| compound | space group | system | theory | remark | result |
|---|---|---|---|---|---|
| WMo2VC4 | Pmm2 | - | HSE12s | - | calculated electronic band gap 0.00 eV |
| ordered Cd0.125Zn0.875Se0.25Te0.75 | Pmm2 | under biaxial strain of +1.6% in the (010) plane, other dimensions fixed | hybrid DFT (HSE06) | - | calculated electronic band gap 1.77 eV |
| Nb4W5 | P-3m1 | - | DFT (LDA) | - | mean atomic volume 16.0 Å3/atom |
| Ba4Y3LuO10 | Cm | -3% biaxial strain in the (010) plane | DFT (r2SCAN) | - | mean atomic volume 17.8 Å3/atom |
| half-Heusler magnesium silver antimonide | - | - | hybrid DFT (HSE06) | doubtful: it includes the strain energy of another functional's geometry | ΔHf -0.28 eV/atom |
| ordered Hf1.5Ti0.5CGe | P3m1 | - | optB88-vdW | - | mean atomic volume 15.4 Å3/atom |
| ordered Hf0.5Ti0.5NiGe2 | P4mm | under 10 GPa | DFT (r2SCAN) | - | density of states within about 0.2 eV of the Fermi energy 0.617 states/eV per atom |
| TaCu | P4/nmm | - | PET-OMat-S (machine-learned potential) | - | ΔHf 0.13 eV/atom |